Computed values

Q: What does transition-state theory on r2SCAN+rVV10 give for the reaction [CHO2]* + Ru(tmm)(CO)3 → [CHO2]Ru(tmm)(CO)2* + CO (Ru(tmm)(CO)3 = tricarbonyl(trimethylenemethane)ruthenium) at a full inhibitor layer of HCOOH (bound by HCOOH + OH* → CHO2* + H2O; 4.1 per nm²) on amorphous SiO2 with 4.1 OH per nm² (1.45 nm² cell, gas at 10 Pa) (remark: not checked against measurements; an unconfirmed saddle; one patch of a glass that a learned potential made; the slab has a lower form; with estimated vibrations)?
A: The log10 of the prefactor of the reaction from the adsorbed state in s⁻¹ (250 °C) is 11.9 and the log10 of the rate constant of the reaction from the adsorbed state in s⁻¹ (250 °C) is -6.3.